When RbTl$_{3}$PbS$_{3}$ in P2$_{1}$/m, monoclinic is calculated with r2SCAN+rVV10, the calculated density is 6.83 g/cc, the ΔE vs. competing phases is 6 meV per atom and the cohesive energy of the solid is 3.19 eV per atom.
When Cs$_{2}$LiCu$_{3}$F$_{12}$ in R-3m, rhombohedral is calculated with r2SCAN, the calculated density is 4.43 g/cc, the ΔE vs. competing phases is -30 meV per atom and the cohesive energy of the solid is 3.62 eV per atom.